| formula | symmetry | experiment | method | result |
|---|---|---|---|---|
| Zn2AuPd6 | P42/mnm | - | DFT (r2SCAN) | shear modulus 43.7 GPa; tensile modulus 121 GPa; Poisson's ratio ν 0.38; ρ_calc 12 g/cm³; bulk modulus B 168 GPa; universal anisotropic index 2.0 |
| Cr3Rh5 | Cmmm | - | DFT (r2SCAN) | average volume per atom 14 Å3/atom |
| Ta3TiSe6 | P6322 | - | DFT (r2SCAN) | average volume per atom 21 Å3/atom |
| ordered Rb1.5Na0.5CrO4 | P-3m1 | - | DFT (r2SCAN) | heat of formation -2.1 eV per atom |
| platinum diselenide (PtSe2) | Pbca | PtSe2 (1T, P-3m1): band gap = 0.62 eV (film, bilayer, scanning tunneling spectroscopy) | hybrid DFT (HSE06) | calculated electronic band gap 1.6 eV |
| La2Rh3Bi2 | I213 | - | DFT (r2SCAN) | DOS at EF 0.43 per eV per atom |
| BaLuCuTe2Se | Cmcm | - | r2SCAN+rVV10 shifted to the HSE06 gap | long-wavelength index of refraction 2.77; ε∞ 7.67; n(589 nm) 3.10; long-wavelength Δn 0.056; double refraction for 589 nm light 0.123; threshold energy for direct absorption of 1 per micrometer 1.96 eV |
| ZnRh4Ti5 | P4/mmm | - | DFT (r2SCAN) | calculated electronic band gap 0.0 eV |